Computed values

lanthanum gallium nitride LaGaN$_2$ (space group P3$_1$21) / HSEsol / total magnetic moment per atom 0.00 μB per atom
Na$_3$SbTe$_3$ (space group R3c) / r2SCAN+rVV10 / total magnetic moment per atom 0.00 μB per atom
yttrium tantalum oxide YTa$_3$O$_6$ (space group P6$_3$/mcm) / r²SCAN / total magnetic moment per atom 0.00 μB per atom
strontium lanthanum titanium oxide SrLa$_4$Ti$_4$O$_{15}$ (space group P$\bar{3}$c1) / r²SCAN / total magnetic moment per atom 0.00 μB per atom
PbBi$_4$Ta$_2$O$_{11}$Te (space group P2$_1$) / r²SCAN / total magnetic moment per atom 0.00 μB per atom
yttrium iridium oxide Y$_2$IrO$_6$ (space group P2$_1$/c) / r²SCAN / total magnetic moment per atom 0.00 μB per atom
lithium chromium telluride LiCrTe$_2$ (space group I4$_1$/amd) / r²SCAN / total magnetic moment per atom 0.77 μB per atom
zinc aluminum tin nitride ZnAl$_2$SnN$_4$ (space group Pc) / r²SCAN / total magnetic moment per atom 0.00 μB per atom
Ta$_5$Sb$_2$As (space group I4/mcm) / r2SCAN+rVV10 / total magnetic moment per atom 0.00 μB per atom
Co3CuN (space group Pm-3m) / OFR2 / total magnetic moment per atom 0.90 μB per atom
Al2Ti2SnSi2O13 (space group P312) / r²SCAN / total magnetic moment per atom 0.00 μB per atom
Bi4Ta9Nb3S24 (space group P-62m) / HSE / total magnetic moment per atom 0.00 μB per atom